Simulation summary

[LAK] NbW3 in Fm-3m, cubic, neutral antisite Nb on the W sublattice (Nb_{W}) (next to 4 Nb and 4 W), supercell of 32 atoms, under tungsten-rich conditions (remark: doubtful: it includes the strain energy of another functional's geometry): defect formation energy = 0.23 eV
[r2SCAN] YNbN2 in Pnma, orthorhombic, (100)-oriented surface, film thickness 14.0 Å: mean density of states in a window of roughly ±0.2 eV centred on EF = 0.317 states/eV per atom
[PBEsol] BaMgAg in P4/nmm, tetragonal, (100)-oriented surface, film thickness 4.7 Å: E_surf = 0.53 J m⁻²
[HSE06] Sc20TaGe11 in Amm2: mean density of states in a window of roughly ±0.4 eV centred on EF = 0.468 states/eV per atom